Calculations on the (100) surface of CaMoO3 (Pnma) with DFT-r2SCAN yield a work function of 3.34 eV. Calculations on Sc2GeSe4 (Fd-3m) with DFT-HSE06 yield a theoretical least direct gap of 1.30 eV. Calculations on ThCoNiGa2 (P4/nmm) with DFT (LDA) yield a density of 10.29 g/cm³, an energy above competing phases of 6 meV/atom and a states at Fermi level of 0.83 per eV per atom. Calculations on KHf4Nb2N9 (C2) with DFT-r2SCAN yield a shear modulus of 40 GPa and a Young's modulus of 103 GPa. With DFT-HSE06, we obtain for GdVO4 (I41/a) a theoretical band gap of 4.46 eV. With DFT-r2SCAN, we obtain for calcite-type ScBO3 (R-3c) a net moment of 0.00 μB per atom. With DFT-PBEsol, we obtain for Zr₆CuAu₂ (Fmmm, No. 69) an energy of formation of -0.33 eV per atom. Calculations on Ba₈Ti₆O₁₉(O₂) (Pm, No. 6) with r²SCAN+U+rVV10 yield a net moment of 0.00 μB per atom. Calculations on Hᵢ in YZnAsO (P4/nmm, No. 129) with r²SCAN, against HSE06's band edges yield a defect's donor level, below the conduction-band bottom of 1.15 eV, a defect's acceptor level, above the valence-band top of 0.64 eV, a defect's deepest level, from the nearer band edge of 0.64 eV and a formation energy of interstitial H⁺ at the valence-band top of 1.42 eV. Calculations on V₂W₁₀N₁₃ (P4/mbm, No. 127) with DFT-r2SCAN yield a bulk modulus of 342 GPa. Calculations on WMoTe₄ (Pmmn, No. 59) with the study of doping limits (r²SCAN+rVV10, against HSE06's band edges) yield a p-type doping limit above the valence-band top of -0.74 eV and a n-type doping limit below the conduction-band bottom of -0.58 eV. Calculations on L10 VPt with DFT-r2SCAN yield an energy of formation of -0.64 eV per atom.